Simulation summary

## InB2P3 [P3m1]
HSE06 results
calculated band gap Eg: 0.0 eV